When the reaction AlH3(N(CH3)3)* → AlH2(N(CH3)3)* + H* on Rh(111) precovered with 2.5 Me-amd per nm² (1.57 nm² cell, Me-amd: N,N'-dimethylacetamidinate) is calculated with harmonic transition-state theory on r2SCAN+rVV10//rev-vdW-DF2 (remark: the same calculation in rev-vdW-DF2 missed its lab check on clean surfaces' barriers; it may split as it lands; the slab's lower magnetic state isn't used; may be too fast, as any rise to the separated fragments isn't counted), the log₁₀ of the forward rate constant kf (s⁻¹) at 200 °C is 12.1, the log₁₀ of the forward rate constant kf (s⁻¹) at 300 °C is 12.2 and the log₁₀ of the forward rate constant kf (s⁻¹) at 400 °C is 12.3.
When the reaction Ru(dmbd)(CO)3* → Ru(CH3C(CH)C(CH2)CH3)(CO)3* + H* on Ru(0001) precovered with 7.5 CO per nm² (1.59 nm² cell, dmbd: 2,3-dimethylbutadiene) is calculated with harmonic transition-state theory on optB88-vdW//rev-vdW-DF2 (remark: the same calculation in rev-vdW-DF2 missed its lab check on clean surfaces' barriers; the barrier may be too high, as the path starts above the reactants' lowest state; only an estimate, as no saddle converged; may be too fast, as any rise to the separated fragments isn't counted), the log₁₀ of the forward rate constant kf (s⁻¹) at 200 °C is 3.2, the log₁₀ of the forward rate constant kf (s⁻¹) at 300 °C is 5.0, the log₁₀ of the forward rate constant kf (s⁻¹) at 400 °C is 6.3 and the log10 of the reactive sticking coefficient at 300 °C, neglecting site blocking by the layer is 0.0.
We ran harmonic transition-state theory on RPBE//rev-vdW-DF2 on the dissociation step *SiCl3CH3 → *CH3 + *SiCl3 on the (0001) facet of Ti5Si3 terminated by both Si and Ti (remark: the program warned about an electronic state; only an estimate, as no saddle converged; the reactant is unbound in this method, so this means little) and found that its log₁₀ of the forward rate constant kf (s⁻¹) at 200 °C is 9.5, its log₁₀ of the forward rate constant kf (s⁻¹) at 300 °C is 10.1 and its log₁₀ of the forward rate constant kf (s⁻¹) at 400 °C is 10.6.
When the reaction cyclo[CCHCH(O)CHCH]* → cyclo[CCCHCH(O)CH]* + H* on Ir(100) is calculated with harmonic transition-state theory on RPBE//rev-vdW-DF2, the log₁₀ of the forward rate constant kf (s⁻¹) at 200 °C is 8.7, the log₁₀ of the forward rate constant kf (s⁻¹) at 300 °C is 9.5, the log₁₀ of the forward rate constant kf (s⁻¹) at 400 °C is 10.1 and the log10 kb (s⁻¹ per site, unit coverages) at 300 °C is 8.1.
When the reaction Al(C2H5)Cl* → Al(C2H5)* + Cl* on Al-terminated D023-ZrAl3(110) is calculated with harmonic transition-state theory on optB88-vdW//rev-vdW-DF2 (remark: the same calculation in rev-vdW-DF2 missed its lab check on barriers), the log₁₀ of the forward rate constant kf (s⁻¹) at 200 °C is 11.3, the log₁₀ of the forward rate constant kf (s⁻¹) at 300 °C is 11.6, the log₁₀ of the forward rate constant kf (s⁻¹) at 400 °C is 11.7 and the log10 kb (s⁻¹ per site, unit coverages) at 300 °C is 11.5.
When the reaction Mo(PF3)4* → Mo(PF3)3* + PF3* on Mo/Si-terminated tetragonal MoSi2(110) is calculated with harmonic transition-state theory on optB88-vdW//rev-vdW-DF2 (remark: the same calculation in rev-vdW-DF2 missed its lab check on barriers; an earlier saddle may be higher; no saddle was found on the path), the log₁₀ of the forward rate constant kf (s⁻¹) at 200 °C is 10.4, the log₁₀ of the forward rate constant kf (s⁻¹) at 300 °C is 11.0 and the log₁₀ of the forward rate constant kf (s⁻¹) at 400 °C is 11.5.
When the reaction HCl* → Cl* + H* on Ni/Si-terminated NiSi(111) precovered with 6.9 Cl per nm² (1.16 nm² cell) is calculated with harmonic transition-state theory on RPBE//rev-vdW-DF2 (remark: the reactant is unbound in this method, so this means little), the log₁₀ of the forward rate constant kf (s⁻¹) at 200 °C is 3.0, the log₁₀ of the forward rate constant kf (s⁻¹) at 300 °C is 4.6 and the log₁₀ of the forward rate constant kf (s⁻¹) at 400 °C is 5.7.
When the reaction AlH(dmap)* → AlH* + dmap* on Al/Cu-terminated θ-CuAl2(101) (dmap: 1-dimethylamino-2-propoxide) is calculated with harmonic transition-state theory on rev-vdW-DF2 (remark: this method missed its lab check on barriers; the surface itself rearranges; DFT didn't follow the whole path), the log₁₀ of the forward rate constant kf (s⁻¹) at 200 °C is 1.0, the log₁₀ of the forward rate constant kf (s⁻¹) at 300 °C is 3.0, the log₁₀ of the forward rate constant kf (s⁻¹) at 400 °C is 4.4 and the log10 kb (s⁻¹ per site, unit coverages) at 300 °C is 7.2.
We ran harmonic transition-state theory on rev-vdW-DF2 on CH3NC(CH3)NCH2O(a) → CH3NC(CH3)NCH2(a) + O(a) on the Cu(111) facet (remark: this method missed its lab check on barriers) and found that its log₁₀ of the forward rate constant kf (s⁻¹) at 200 °C is 2.8, its log₁₀ of the forward rate constant kf (s⁻¹) at 300 °C is 4.5, its log₁₀ of the forward rate constant kf (s⁻¹) at 400 °C is 5.8 and its log10 kb (s⁻¹ per site, unit coverages) at 300 °C is 10.1.
We ran harmonic transition-state theory on RPBE//rev-vdW-DF2 on the reaction CH3NH2* → CH3* + NH2* on Pt(111) and found that its log₁₀ of the forward rate constant kf (s⁻¹) at 200 °C is -11.4, its log₁₀ of the forward rate constant kf (s⁻¹) at 300 °C is -7.1, its log₁₀ of the forward rate constant kf (s⁻¹) at 400 °C is -4.2, its log10 kb (s⁻¹ per site, unit coverages) at 300 °C is -3.3 and its log10 of the reaction probability per incident gas molecule at 300 °C is -18.9.
When the reaction HCO* → CO* + H* on Si-terminated HfSi(210) (axes b < c < a) is calculated with harmonic transition-state theory on rev-vdW-DF2 (remark: this method missed its lab check on barriers), the log₁₀ of the forward rate constant kf (s⁻¹) at 200 °C is 7.9, the log₁₀ of the forward rate constant kf (s⁻¹) at 300 °C is 8.9, the log₁₀ of the forward rate constant kf (s⁻¹) at 400 °C is 9.6 and the log10 kb (s⁻¹ per site, unit coverages) at 300 °C is 9.6.
When SiHCl3* → SiCl3* + H* on Si-precovered Co/Si-terminated CoSi(100) (13.7 Si/nm²) (1.17 nm² cell) is calculated with harmonic transition-state theory on r2SCAN+rVV10//rev-vdW-DF2 (remark: the same calculation in rev-vdW-DF2 missed its lab check on clean surfaces' barriers; the slab's lower magnetic state isn't used; may be too fast, as any rise to the separated fragments isn't counted), the log₁₀ of the forward rate constant kf (s⁻¹) at 200 °C is 5.4, the log₁₀ of the forward rate constant kf (s⁻¹) at 300 °C is 6.7, the log₁₀ of the forward rate constant kf (s⁻¹) at 400 °C is 7.6 and the log10 of the reaction probability per incident gas molecule at 300 °C is -5.7.